| formula | space group | system | theory | result |
|---|---|---|---|---|
| Y$_2$TmNa$_3$S$_6$ | C2/m | - | r²SCAN | minimum Tm–S interatomic distance 2.71 Å; minimum Y–S interatomic distance 2.74 Å; minimum Na–S interatomic distance 2.90 Å |
| RbLiSnCl4 | P21/m | - | r²SCAN+rVV10 shifted to the HSE06 gap | absorption threshold for vertical transitions at α = 1 μm⁻¹ 4.48 eV; calculated absorption onset energy minus bandgap 0.06 eV; absorption threshold for vertical transitions at α = 10 μm⁻¹ 4.64 eV; direct-transition absorption coefficient α(589 nm) 0.00 per μm; ideal solar conversion efficiency of a 0.5 micron thick PV cell without phonon-assisted absorption 0.0 % |
| RhNb$_3$Ta$_4$ | P4/mmm | - | r²SCAN | minimum Ta–Rh interatomic distance 2.79 Å; minimum Ta–Nb interatomic distance 2.83 Å |
| Ba2Mg3ZnGe4 | P-4m2 | - | r²SCAN | perceptual lightness L* 72; a* (CIELAB colour) 1; colour coordinate b* -9; metric chroma C*$_{ab}$ 9 |
| SnIrRhLaP | P4/nmm | 193Ir Mössbauer resonance | r²SCAN | isomer shift at Ir nuclei with respect to a metallic Ir absorber -0.82 mm/s |
| Sn$_2$CuCa | Cmcm | - | r²SCAN | cell volume per atom 23 Å³/atom |
| IrPdLi$_4$O$_6$ | C2 | - | HSE | largest sphere-integrated Ir moment magnitude 0.50 μ_B; largest sphere-integrated O moment magnitude 0.10 μ_B |
| TlGeIrO$_6$ | P-31c | - | r²SCAN | cell volume per atom 12 Å³/atom |